Computed values

formula & space group & case & experiment & method & result \\
\hline
γ-CuTi-type AgTi & - & +0.8% [110] uniaxial strain & unstrained AgTi (tP4, P4/nmm): a = 4.11 Å & r2SCAN & lattice parameter a 2.904 Å; unit cell dimension c 8.137 Å; theoretical density 7.536 g/cc; mean nearest-neighbour distance 2.842 Å; shortest Ti–X distance (X in the first shell) 2.779 Å; longest center-to-vertex distance in the Ti coordination polyhedron 2.939 Å \\
Ga₃InP₂As₂ & P3m1, No. 156 & at a pressure of 4 GPa & - & HSE06 & lattice parameter a 3.939 Å; unit cell dimension c 13.02 Å; theoretical density 5.084 g/cc; mean nearest-neighbour distance 2.385 Å; shortest In–X distance (X in the first shell) 2.465 Å; longest center-to-vertex distance in the In coordination polyhedron 2.590 Å \\